First-principles data

We ran r²SCAN on an extra N atom in amorphous W64B20N16 (in one cell, at the most stable site, with nearby atoms W 2.07, W 2.08, W 2.13, W 2.25, W 2.32 Å away) (remark: a most stable site has a host atom moved to another place, and a lower one may have been missed; a learned potential made the glass) and found that its Bader charge of N is -1.45 e, its rough partial volume of N is 4.0 Å³ and its largest displacement of a host atom (one of B) is 3.88 Å.
When an N atom (bonded to 2 H and C, and to Si of the surface) of intact adsorbed BuNH2 on F-terminated amorphous SiO<sub>2</sub> (4.1 F nm⁻²) (coverage 0.69 per nm²) is calculated with r2SCAN on r2SCAN+rVV10 geometries (remark: one small patch, and a learned potential made the glass; the surface is metastable, as it has a lower form), the Bader charge of N (ground state) is -1.35 e, the Bader charge of N (with the core hole, counting its charge) is -1.33 e and the adsorbate's gain of Bader electrons with the core hole (which overstates the charge transfer) is 0.16.
When an N atom (in C11H24N3Zr; bonded to 2 C and Zr; N-C 1.44 to 1.45 Å, N-Zr 2.02 Å) of reacted ZrCp(NMe2)3 (turned into C11H24N3Zr (with H from the slab, on O)) on hydroxylated anatase TiO<sub>2</sub>(001) surface (4.7 terminal OH/nm²) (coverage 0.78 per nm²) is calculated with r2SCAN on r2SCAN+rVV10 geometries (remark: the real surface's full reconstruction is left out; other products may be lower), the Bader charge of N (ground state) is -1.27 e, the Bader charge of N (with the core hole, counting its charge) is -1.19 e and the adsorbate's gain of Bader electrons with the core hole (which overstates the charge transfer) is 0.10.
We ran r²SCAN on Pb at the Ga position (PbGa) in wurtzite GaN (charge -1, atom: N with 3 Ga at 1.89 Å and 1 Pb at 2.41 Å, 2.4 Å from the defect) and found that its Bader charge of N (ground state) is -1.62 e and its change in the Bader charge of N (from the perfect crystal) is -0.01 e.
We ran r2SCAN on r2SCAN+rVV10 geometries on a surface N atom (bonded to 2 H, and to O of the adsorbate; donating an H bond to O; 2.0 Å above the adsorbate-free surface's top heavy atom) beside reacted O3 (split into HO2 (with H from the slab, on Hf) and H2NO (with NH2 from the slab, with no bond to the surface)) on aminated m-HfO<sub>2</sub>(001) with 3.8 bridging NH<sub>2</sub>/nm² and 3.8 bridging OH/nm² (coverage 0.95 per nm²) (remark: the surface is metastable, as it has a lower form; other products may be lower; less sure, as electrons probably drifted into a level that the hole pulls down) and found that its Bader charge of N (with the core hole, counting its charge) is -0.56 e.
We ran r²SCAN on the C–vacancy complex (CB–VN) in h-BN (at the measured lattice, charge -2) and found that its Bader charge of N (one atom 3.3 Å from the defect's centre) is -2.23 e, its Bader charge of N (one atom 3.4 Å from the defect's centre) is -2.23 e, its Bader charge of N (one atom 3.5 Å from the defect's centre) is -2.20 e, its Bader charge of N (one atom 3.6 Å from the defect's centre) is -2.20 e and its Bader charge of N (one atom 3.7 Å from the defect's centre) is -2.24 e.
We ran r2SCAN on r2SCAN+rVV10 geometries on a surface N atom (bonded to H and 3 Ti, and to Al of the adsorbate; 0.2 Å above the adsorbate-free surface's top heavy atom) beside the adsorbed product of the step N-H* + AlCl3 → N-AlCl2* + HCl on TiN(111), with a full layer of NH in the places of the next N (coverage 1.08 per nm²) (remark: an idealized termination; the product may have lower forms) and found that its Bader charge of N (ground state) is -1.73 e and its Bader charge of N (with the core hole, counting its charge) is -1.46 e.
When P at the N position (PN) in wurtzite AlN (P6<sub>3</sub>mc) (charge +4) is calculated with r²SCAN (remark: metastable, as the same atoms form a lower defect), the Bader charge of N (one atom 3.0 Å from the defect's centre) is -2.37 e, the Bader charge of N (mean over 2 atoms 3.1 Å from the defect's centre) is -2.38 e, the Bader charge of Al (one atom 3.2 Å from the defect's centre) is 2.40 e, the Bader charge of N (one atom 3.3 Å from the defect's centre) is -2.37 e, the Bader charge of Al (one atom 3.3 Å from the defect's centre) is 2.40 e and the Bader charge of N (one atom 3.4 Å from the defect's centre) is -2.39 e.
We ran r2SCAN on r2SCAN+rVV10 geometries on an N atom (in N2, which has no bond to the surface; bonded to N; one of 2 alike) of reacted N2O (split into N2 (with no bond to the surface) and O (on Si)) on Si(100)-2×1 surface saturated with H–Si–Si–NH<sub>2</sub> dimers, all oriented the same way within a row (coverage 0.85 per nm²) (remark: other products may be lower; less sure, as electrons probably drifted into a level that the hole pulls down; a charge-transfer final state, so the main line may lie higher) and found that its Bader charge of N (with the core hole, counting its charge) is -0.65 e and its adsorbate's gain of Bader electrons with the core hole (which overstates the charge transfer) is 0.69.
We ran r2SCAN on r2SCAN+rVV10 geometries on an N atom (bonded to 2 C and Si, and to Si of the surface) of intact adsorbed SiH3(NEt2) on bare (010) surface of NiSi (space group Pnma, b < a and b < c) (coverage 0.89 per nm²) (remark: the thin slab distorts; the surface is metastable, as it has a lower form) and found that its Bader charge of N (ground state) is -1.61 e, its Bader charge of N (with the core hole, counting its charge) is -1.38 e and its adsorbate's gain of Bader electrons with the core hole (which overstates the charge transfer) is 0.54.
We ran r2SCAN on r2SCAN+rVV10 geometries on an N atom (in H8NSi3; bonded to 3 Si, and to Zn of the surface) of reacted trisilylamine (split into H8NSi3 (on O and Zn) and H (on Zn)) on hydroxylated wurtzite ZnO(0001) (5.6 bridging OH/nm²) (coverage 0.92 per nm²) (remark: the slab has an unscreened polarization field; other products may be lower) and found that its Bader charge of N (ground state) is -2.25 e, its Bader charge of N (with the core hole, counting its charge) is -1.73 e and its adsorbate's gain of Bader electrons with the core hole (which overstates the charge transfer) is 0.29.
When an N atom (bonded to N, and to 2 Ta of the surface) of intact adsorbed N2 on bare cubic TaN(100), distorted (coverage 0.65 per nm²) is calculated with r2SCAN on r2SCAN+rVV10 geometries (remark: the thin slab distorts; the surface is metastable, as it has a lower form), the Bader charge of N (ground state) is -0.64 e, the Bader charge of N (with the core hole, counting its charge) is -0.92 e and the adsorbate's gain of Bader electrons with the core hole (which overstates the charge transfer) is 1.06.
When an N atom (in C12H33N4Zr; bonded to H, 2 C and Zr; donating an H bond to O) of reacted Zr(NEtMe)4 (turned into C12H33N4Zr (with H from the slab, on O)) on Al<sub>2</sub>O<sub>3</sub> (amorphous, 7.2 surface OH per nm²) (coverage 0.45 per nm²) is calculated with r2SCAN on r2SCAN+rVV10 geometries (remark: one small patch, and a learned potential made the glass; the surface is metastable, as it has a lower form; other products may be lower), the Bader charge of N (ground state) is -1.26 e, the Bader charge of N (with the core hole, counting its charge) is -1.22 e and the adsorbate's gain of Bader electrons with the core hole (which overstates the charge transfer) is 0.10.
When an N atom (bonded to 2 C and Si, and to W of the surface; one of 3 alike) of intact adsorbed SiH(NMe2)3 on bare W(110) (coverage 0.88 per nm²) is calculated with r2SCAN on r2SCAN+rVV10 geometries (remark: at best metastable, as a reacted form is lower), the Bader charge of N (ground state) is -1.47 e, the Bader charge of N (with the core hole, counting its charge) is -1.32 e and the adsorbate's gain of Bader electrons with the core hole (which overstates the charge transfer) is 0.64.
When a surface N atom (bonded to 3 Si, and to Si of the adsorbate; 1.5 Å below the adsorbate-free surface's top heavy atom) beside reacted Si2Cl6 (split into Cl4Si2 (on N and Si) and 2 × Cl (on Si)) on clean β-Si<sub>3</sub>N<sub>4</sub>(0001) surface (coverage 0.67 per nm²) is calculated with r2SCAN on r2SCAN+rVV10 geometries (remark: the surface is metastable, as it has a lower form; other products may be lower), the Bader charge of N (ground state) is -2.33 e and the Bader charge of N (with the core hole, counting its charge) is -1.77 e.
When the Ge–N complex (GeSi–NC) in 4H-SiC (4H polytype, charge +1, on the Si site with 4 C at 1.89 to 1.90 Å and the C site with 4 Si at 1.88 to 1.90 Å, atom: N with 3 Si at 1.88 to 1.89 Å and 1 Ge at 2.03 Å, part of the defect) is calculated with r²SCAN, the Bader charge of N (ground state) is -2.15 e.
We ran r2SCAN on r2SCAN+rVV10 geometries on an N atom (in H3N2; bonded to H and N, and to 3 Ti of the surface) of the adsorbed product of the step N2H4 → NHNH2* + H* (N2H4 dissociates at a bond to H) on pristine titanium (0001) substrate (coverage 0.84 per nm²) (remark: the product may have lower forms) and found that its Bader charge of N (ground state) is -1.08 e, its Bader charge of N (with the core hole, counting its charge) is -1.02 e and its adsorbate's gain of Bader electrons with the core hole (which overstates the charge transfer) is 0.56.
We ran r2SCAN on r2SCAN+rVV10 geometries on an N atom (in C2H6N; bonded to 2 C, and to 2 Mo of the surface) of reacted W(NtBu)2(NMe2)2 (split into C10H24N3W (on Mo) and C2H6N (on Mo)) on pristine molybdenum (110) substrate (coverage 0.65 per nm²) (remark: other products may be lower) and found that its Bader charge of N (ground state) is -1.21 e, its Bader charge of N (with the core hole, counting its charge) is -1.20 e and its adsorbate's gain of Bader electrons with the core hole (which overstates the charge transfer) is 0.59.
When the N–vacancy complex (NO–VO) in α-SnO (charge -1, atom: N with 4 Sn at 2.15 to 2.20 Å and 3 O at 2.77 to 2.78 Å, part of the defect) is calculated with r²SCAN, the Bader charge of N (ground state) is -1.57 e.
We ran r2SCAN on r2SCAN+rVV10 geometries on an N atom (bonded to 2 C and Ti, and to Zr of the surface; N-C 1.47 Å, N-Ti 2.00 Å, N-surface Zr 2.44 Å) of intact adsorbed Ti(NMe2)4 on hydroxylated monoclinic ZrO2(-111), with 4.5 bridging OH per nm² (coverage 0.75 per nm²) (remark: a bond of the surface opens) and found that its Bader charge of N (ground state) is -1.26 e, its Bader charge of N (with the core hole, counting its charge) is -1.20 e and its adsorbate's gain of Bader electrons with the core hole (which overstates the charge transfer) is 0.19.
We ran r2SCAN on r2SCAN+rVV10 geometries on an N atom (in N2, which has no bond to the surface; bonded to N; one of 2 alike) of reacted N2O (split into N2 (with no bond to the surface) and O (on Ga)) on bare GaAs(110) (coverage 0.74 per nm²) (remark: other products may be lower) and found that its Bader charge of N (ground state) is -0.30 e.
We ran r²SCAN on an N atom (bonded to 6 Ti at 2.06 to 2.19 Å; 2.0 Å from the defect's centre; 4.2 Å into the electrode from the electrode's other outer plane) at interstitial H (3.2 Å into the electrode from the electrode's outer plane) in a stack of amorphous SiO2 between TiN(001) electrodes with 1.7 more O per nm² (remark: one small model of the interface) and found that its Bader charge of N (ground state) is -1.78 e.
We ran r2SCAN on r2SCAN+rVV10 geometries on an N atom (bonded to 2 C and Al) of intact adsorbed Al(NMe2)3 on pristine iridium (111) substrate (coverage 0.98 per nm²) and found that its Bader charge of N (ground state) is -1.48 e, its Bader charge of N (with the core hole, counting its charge) is -1.28 e and its adsorbate's gain of Bader electrons with the core hole (which overstates the charge transfer) is 0.51.
We ran r2SCAN on r2SCAN+rVV10 geometries on an N atom (bonded to 2 C and Si, and to Pt of the surface) of intact adsorbed SiMe3(NMe2) on pristine platinum (111) substrate (coverage 0.94 per nm²) and found that its Bader charge of N (ground state) is -1.33 e, its Bader charge of N (with the core hole, counting its charge) is -1.26 e and its adsorbate's gain of Bader electrons with the core hole (which overstates the charge transfer) is 0.49.
When a single N atom inserted into amorphous Ir<sub>45</sub>Ta<sub>55</sub> (in one cell, at the highest saddle of the easiest endless path, with nearby atoms Ta 1.93, Ir 1.97, Ta 2.16, Ta 2.22 Å away) is calculated with r²SCAN (remark: a learned potential made the glass), the Bader charge of N is -1.49 e, the rough partial volume of N is 7.0 Å³ and the largest displacement of a host atom (one of Ir) is 0.65 Å.
We ran r²SCAN on N<sub>i</sub> diffusion in TiSi<sub>2</sub> (Cmcm) (at the highest saddle for diffusion in three dimensions, N next to 2 Si) and found that its Bader charge of N is -2.23 e and its Bader volume of N is 11.5 Å³.